First-principles data

Hf2RuIr [Fm-3m]
functional: rev-vdW-DF2
density of states N(E) averaged over approximately EF ± 0.2 eV: 0.874 states/eV per atom
avg. Fermi velocity vF: 4.002 10⁵ m/s
elastic constant C11: 193.2 GPa
elastic constant C12: 216.8 GPa
elastic constant C44: 79.42 GPa